First-principles data

DFT (r2SCAN) run on InLaMg2Si in I4mm, #107, (100) face, 6.6 Å thick finished: work function = 3.7 eV
r2SCAN+rVV10 run on Pd4Sc5Zn in P4/mmm, #123, (110) face, 9.2 Å thick (remark: doubtful: it includes the strain energy of another functional's geometry) finished: surface energy = 1.5 J/m²
DFT (LDA) run on GeSe4Sn in C2/c, #15, isolated sheet, 1-layer finished: ionization energy = 6.0 eV
HSE12s run on Mo2S3Te in C2/m, #12, isolated sheet, 2L finished: calculated band gap = 1.7 eV